DFT results

Compound & System & Theory & Bond length d_H–O to the substrate before the impulse [angstrom] & QTAIM charge of the kicked H atom prior to the kick [e] & avg. Bader charge (bonded O neighbors, pre-kick) [e] \\
\hline
fluorinated monoclinic HfO2(001), with 7.6 bridging F per nm², then modified (added HF: 0.9 per nm²) & recoil ejection of H from the surface, kick along the outward normal to the H atom, which has 1 H-O bond to the surface and lies 0.04 Å below the highest atom, 1.06 nm² cell at 0 K & r²SCAN & 0.97 & 0.71 & -1.32 \\